DFT results

| compound | symmetry | case | functional | closest separation of the Bi atom pair [Å] |
|---|---|---|---|---|
| Sc7BiTe2Se2 | P1, No. 1 | mid pair | PBEsol | 3.815 |
| Nb9Bi2S16 | Cm | middle pair | r2SCAN+D3(BJ) | 4.570 |